Calculated properties

With GFN1-xTB (tight binding), we obtain for h-BN (space group P63/mmc) (+2% uniaxial strain along [1-100], other dimensions held) a lowest optical phonon at the zone centre (negative if imaginary) of 18.07 cm⁻¹.
Calculations on CoCuHf$_2$ (space group No. 123) with SevenNet-0 (machine-learned potential) yield a lowest optical phonon at the zone centre (negative if imaginary) of -34.59 cm⁻¹.
Calculations on BP$_2$Sb (space group No. 115) with PET-OMat-S (machine-learned potential) yield a lowest optical phonon at the zone centre (negative if imaginary) of 26.75 cm⁻¹.
Calculations on lithium bifluoride (space group No. 166) with DFT-r2SCAN yield a lowest optical phonon at the zone centre (negative if imaginary) of 164.0 cm⁻¹, a mean electronic relative permittivity of 1.879, a long-wavelength refractive index (mean over directions) of 1.371 and a birefringence (extraordinary less ordinary index) of 0.097. Measurements on it find a refractive index of 1.408 (at 589 nm, greatest principal value).